{"formula": "clean Si(100)-p(2×2) with buckled dimers", "case": "F atom (bonded to C; one of 3 alike) of intact adsorbed CF3COOH, coverage = 0.85/nm2", "xc": "PBEsol ΔSCF on r2SCAN+rVV10 geometries", "remark": "not checked against measurements; at best metastable, as a reacted form is lower", "chemical shift ΔE_b of the fluorine 1s binding energy relative to fluorine bonded to carbon in CF3COOH vapour [eV]": -1.84}
{"formula": "Hf", "sg": "P63/mmc, #194", "case": "O at a vacancy trap site", "xc": "RPBE on rescaled r2SCAN geometries", "remark": "not checked against measurements; a site further from the vacancy may bind it more", "common logarithm of the vacancy content per matrix atom that puts half of the O in O–vacancy complexes at 100 °C": -2.7, "common logarithm of the vacancy content per matrix atom that puts half of the O in O–vacancy complexes at 400 °C": -1.8, "common logarithm of the vacancy content per matrix atom that puts half of the O in O–vacancy complexes at 800 °C": -1.4}
{"formula": "cubic Y2O3", "sg": "Ia-3", "case": "interstitial H", "xc": "DD-RSH-CAM", "remark": "a lower state may be missing; this method missed its lab check", "most positive stable charge state [e]": 1, "minimum stable charge q_min [e]": -1}
{"formula": "the gas-phase dissociative electron attachment e⁻ + Hdmap → CH2NMe2 + CH3CHOH⁻", "case": "parent molecule: 1-dimethylamino-2-propanol", "xc": "r2SCAN-D4//ωB97X-D3(BJ)", "remark": "not checked against measurements", "thermodynamic threshold energy at 0 K [eV]": 3.49}
{"formula": "the aqueous cleavage of the Si-N bond of Si(NHSiH3)3-NH2 (a cluster model of silicon nitride) by OH⁻ with N(CH3)4⁺", "case": "3 further explicit waters, etchant at 1 mol/L, its parts already together, associative path", "xc": "LC-ωPBE-D3(BJ)/SMD//B3LYP-D4", "remark": "this method missed its lab check; the change with temperature is unreliable; ωB97M-V's Si-N barriers are far below those from measured etch rates", "log₁₀(k_TST/s⁻¹) per bond (80 °C, [preassociated etchant] = 1 M)": 3.6}
{"formula": "one Pt atom on free-standing graphene with a single C vacancy", "xc": "rev-vdW-DF2 on r2SCAN+rVV10 geometries", "remark": "not checked against measurements; leaving the opening costs more", "energy barrier for passing through the monolayer from the landing site [eV]": 3.23}
{"formula": "the gas-phase dissociative electron attachment e⁻ + InH(OH2) → In(OH2)⁻ (as loosely held pieces) + H", "xc": "r2SCAN-D4//ωB97X-D3(BJ)", "remark": "not checked against measurements", "thermodynamic threshold energy at 0 K [eV]": 1.93}
{"formula": "Si-H scission by H2O (aq., Si(GeH3)(OH)2-H cluster for SiGe)", "case": "extra explicit H2O: 3, medium: pure water, mechanism: associative", "xc": "r2SCAN-D4/SMD//B3LYP-D4", "remark": "this method missed its lab check", "free energy of the pre-reaction complex with respect to the isolated reactants at 25 °C [kJ/mol]": 2.5, "ΔG(INT) vs. separated reactants (adduct, 25 °C) [kJ/mol]": 74.2, "ΔG_TS2 (Si-H breaking + H transfer, T = 25 °C, relative to the free reactants) [kJ/mol]": 73.8, "Gibbs free energy of the product complex relative to the separated reactants at 25 °C [kJ/mol]": -74.7}